1. amorphous SiO2 with a free OH surface concentration of 1.4 × 10¹⁴ cm⁻², one impact of a neutral 25 eV Cl atom, 0° off-normal, 0 K slab, initial line of flight 0.34 Å from O (z = 0.6 Å) and 1.46 Å from Si (z = 1.2 Å), depth z positive into the slab from the outermost host atom: r²SCAN molecular dynamics (remark: one trajectory, not a mean; a learned potential made the glass) gain in potential energy (at 37.7 fs) 6.90 eV, gain in potential energy (at 53.5 fs) 9.75 eV, gain in potential energy (at 95.8 fs) 12.01 eV, gain in potential energy (at 170 fs) 12.10 eV, gain in potential energy (at 207.2 fs) 11.76 eV, gain in potential energy (at 265.7 fs) 9.61 eV
2. Mo(110) with 0.5 ML O in threefold hollows, (2×1), one impact of a neutral 35 eV Ar atom, along the surface normal, aiming point 0.1 Å from the uppermost Mo atom, trajectory missing O 1.1 Å above the top by 1.77 Å and O 1.1 Å above the top by 1.78 Å, 0 K slab, depth d > 0 below the host's highest atom, d < 0 above it: r²SCAN molecular dynamics (remark: one trajectory, not a mean) gain in potential energy (at 128.8 fs) 18.42 eV, gain in potential energy (at 380.8 fs) 10.52 eV
3. OH-terminated Si(111), recoil ejection of Si from the surface, θ = 0° kick along the outward normal to Si, 13.62 eV, anchored by 4 Si-Si bonds, 2.92 Å below the highest atom, 1.15 nm² cell, 0 K, single trajectory: r²SCAN molecular dynamics gain in potential energy (at 52.84 fs) 8.74 eV, gain in potential energy (at 64.84 fs) 9.68 eV, gain in potential energy (at 79.84 fs) 10.58 eV, gain in potential energy (at 97.84 fs) 11.01 eV, gain in potential energy (at 120.34 fs) 11.08 eV
4. fluorinated m-HfO2(001) (7.6 bridging F nm⁻²), recoil ejection of HfF2 from the surface, collective outward surface-normal recoil of 15.49 eV on HfF2 with its co-shared ligands, 4 Hf-O and 2 F-Hf substrate bonds, Hf 1.13 Å below the highest atom, 1.06 nm² cell, 0 K, one trajectory: r²SCAN molecular dynamics (remark: may be off, as the trajectory didn't conserve energy well) gain in potential energy (at 15.17 fs) 2.05 eV, gain in potential energy (at 31.34 fs) 4.26 eV, gain in potential energy (at 49.08 fs) 6.51 eV, gain in potential energy (at 70.08 fs) 8.88 eV, gain in potential energy (at 94.08 fs) 10.15 eV, gain in potential energy (at 127.39 fs) 10.55 eV
5. clean Ge(100)-p(2×2) buckled-dimer surface after addition of 1.6 Cl atoms per nm², recoil ejection of Cl from the surface, 4.011 eV primary knock-on atom Cl in the topmost position, 1 Cl–Ge bond to the slab, directed along the normal toward vacuum, 1.28 nm² cell, 0 K, one simulation: r²SCAN molecular dynamics gain in potential energy (at 13.16 fs) 0.93 eV, gain in potential energy (at 24.93 fs) 1.77 eV, gain in potential energy (at 42.28 fs) 2.53 eV, gain in potential energy (at 64.3 fs) 3.01 eV, gain in potential energy (at 90.46 fs) 3.23 eV
6. 4H-SiC(0001) with one H on each top Si atom, recoil ejection of SiH from the surface, kick 25° from the outward normal at a random open azimuth to the group SiH as a whole, which has 3 Si-C bonds to the surface and whose Si lies 1.49 Å below the highest atom, 0.98 nm² cell at 0 K, one trajectory after a recoil of 14.91 eV: r²SCAN molecular dynamics gain in potential energy (at 83.75 fs) 10.76 eV, gain in potential energy (at 103.76 fs) 10.92 eV
7. clean (100) surface of Si0.5Ge0.5 with a p(2×2) arrangement of buckled dimers, one impact of a neutral 50 eV Ar atom, incidence at 55° to the normal, projectile path 1.65 Å from Ge at the surface top and 1.99 Å from Ge 1.5 Å under the surface top, 0 K slab, depths from the highest atom of the host, negative above it: r²SCAN molecular dynamics (remark: one trajectory, not a mean) gain in potential energy (at 0.8 fs) 0.00 eV, gain in potential energy (at 5 fs) 0.09 eV, gain in potential energy (at 9.2 fs) 0.57 eV, gain in potential energy (at 13.4 fs) 2.06 eV, gain in potential energy (at 17.8 fs) 4.59 eV, gain in potential energy (at 22.2 fs) 5.90 eV
8. β-Si3N4(0001) with F and NH coverages of 6.0 and 6.0 nm⁻², one impact of a neutral 25 eV Ar atom, θ = 0° from the surface normal, impact parameter b = 0.15 Å (H, height 0.7 Å) and 0.52 Å (N, depth 0.2 Å), T_slab = 0 K, depth = 0 at the topmost host atom, negative above: r²SCAN molecular dynamics (remark: one trajectory, not a mean) gain in potential energy (at 218.7 fs) 7.46 eV, gain in potential energy (at 259.7 fs) 7.18 eV
9. bare anatase TiO2(001), recoil ejection of O from the surface, PKA: O with 2 O–Ti bonds to the surface, depth from topmost atom: 0.01 Å, E_PKA = 10.17 eV, direction: outward normal, cell: 1.28 nm², temperature: 0 K, one trajectory: r²SCAN molecular dynamics gain in potential energy (at 4.93 fs) 0.94 eV, gain in potential energy (at 10.32 fs) 3.16 eV, gain in potential energy (at 15.59 fs) 5.12 eV, gain in potential energy (at 23.34 fs) 6.50 eV, gain in potential energy (at 32.7 fs) 7.10 eV, gain in potential energy (at 43.88 fs) 7.24 eV
10. clean MgO(100) after replacing O with 2 F at 2.8 nm⁻², recoil ejection of MgF from the surface, kick along the outward normal to the group MgF as a whole with ligands that it shared with its neighbours, which has 3 Mg-F and 1 F-Mg bonds to the surface and whose Mg is outermost, 1.41 nm² cell at 0 K, one trajectory after a recoil of 15.66 eV: r²SCAN molecular dynamics gain in potential energy (at 55.77 fs) 7.68 eV, gain in potential energy (at 68.11 fs) 9.21 eV, gain in potential energy (at 83.94 fs) 10.49 eV, gain in potential energy (at 100.04 fs) 10.17 eV
11. rearranged form of amorphous InGaZnO4 with OH, then modified (OH replaced by Br: 3.4 per nm²), recoil ejection of Zn from the surface, kick along the outward normal to the Zn atom, which has 3 Zn-O and 1 Zn-Br bonds to the surface and lies 1.80 Å below the highest atom, 1.16 nm² cell at 0 K, one trajectory after a recoil of 13.34 eV: r²SCAN molecular dynamics (remark: a learned potential made the glass) gain in potential energy (at 73.02 fs) 6.49 eV, gain in potential energy (at 89.52 fs) 7.41 eV, gain in potential energy (at 109.02 fs) 8.27 eV, gain in potential energy (at 136.02 fs) 9.37 eV, gain in potential energy (at 175.02 fs) 10.07 eV, gain in potential energy (at 235.02 fs) 10.50 eV
12. initially clean Al(110) surface with Br at a coverage of 6.7 × 10¹⁴ cm⁻², recoil ejection of Al from the surface, outward kick perpendicular to the surface on the Al atom (7 Al-Al plus 2 Al-Br surface bonds, 2.24 Å below the top atom), 0.90 nm² supercell at 0 K, one trajectory after 9.541 eV recoil: r²SCAN molecular dynamics gain in potential energy (at 6.6 fs) 0.71 eV, gain in potential energy (at 13.85 fs) 3.42 eV, gain in potential energy (at 21.97 fs) 5.55 eV, gain in potential energy (at 44 fs) 3.15 eV, gain in potential energy (at 149.56 fs) 6.64 eV, gain in potential energy (at 211.89 fs) 7.19 eV
13. initially bare TiN(100), then modified (N replaced by 2 O: 8.4 per nm²), recoil ejection of TiO from the surface, kick along the outward normal to the group TiO as a whole with ligands that it shared with its neighbours, which has 3 Ti-O and 1 O-Ti bonds to the surface and whose Ti lies 0.61 Å below the highest atom, 0.71 nm² cell at 0 K, one trajectory after a recoil of 13.89 eV: r²SCAN molecular dynamics gain in potential energy (at 8.35 fs) 1.80 eV, gain in potential energy (at 17.56 fs) 3.30 eV, gain in potential energy (at 27.3 fs) 4.77 eV, gain in potential energy (at 37.92 fs) 6.81 eV, gain in potential energy (at 52.74 fs) 8.53 eV, gain in potential energy (at 68.64 fs) 10.13 eV
14. rearranged form of amorphous Al2O3 with F, one impact of a neutral 35 eV Ar atom, incident along the normal, on a line that passes 1.32 Å from F 0.7 Å above the top and 1.45 Å from Al 0.5 Å below the top, slab at 0 K, depths below the host's highest atom, negative above it: r²SCAN molecular dynamics (remark: one trajectory, not a mean; a learned potential made the glass) gain in potential energy (at 205.7 fs) 12.23 eV
15. initially bare W(110), then modified (added H: 7.1 per nm²), recoil ejection of W from the surface, kick along the outward normal to the W atom, which has 10 W-W and 3 W-H bonds to the surface and lies 1.07 Å below the highest atom, 0.85 nm² cell at 0 K, one trajectory after a recoil of 11.34 eV: r²SCAN molecular dynamics gain in potential energy (at 16.19 fs) 1.35 eV, gain in potential energy (at 31.59 fs) 2.93 eV, gain in potential energy (at 49.19 fs) 4.58 eV, gain in potential energy (at 71.19 fs) 6.48 eV, gain in potential energy (at 95.39 fs) 7.99 eV, gain in potential energy (at 127.33 fs) 9.20 eV
16. AlN(0001) terminated by OH on 75 % and H2O on 25 % of the top-layer Al atoms, recoil ejection of Al(OH) from the surface, one run with Al(OH) recoiling as a unit at an initial 12.62 eV along the outward normal, bound to the surface by 3 Al–N bonds, its Al starting 2.28 Å below the uppermost atom, 1.00 nm² supercell at 0 K: r²SCAN molecular dynamics (remark: may be off, as the trajectory didn't conserve energy well) gain in potential energy (at 7.32 fs) 1.53 eV, gain in potential energy (at 15.16 fs) 4.27 eV, gain in potential energy (at 24.03 fs) 7.04 eV, gain in potential energy (at 37.53 fs) 9.57 eV, gain in potential energy (at 58.53 fs) 10.35 eV, gain in potential energy (at 87.03 fs) 10.74 eV
17. initially clean Cu(111) surface with Cl at a coverage of 9.1 × 10¹⁴ cm⁻², recoil ejection of Cu from the surface, outward kick perpendicular to the surface on the Cu atom (9 Cu-Cu plus 3 Cu-Cl surface bonds, 1.60 Å below the top atom), 0.66 nm² supercell at 0 K, one trajectory after 7.485 eV recoil: r²SCAN molecular dynamics gain in potential energy (at 10.59 fs) 0.26 eV, gain in potential energy (at 22.43 fs) 0.96 eV, gain in potential energy (at 35.12 fs) 0.74 eV, gain in potential energy (at 45.98 fs) 0.83 eV, gain in potential energy (at 59.4 fs) 1.82 eV, gain in potential energy (at 71.32 fs) 2.66 eV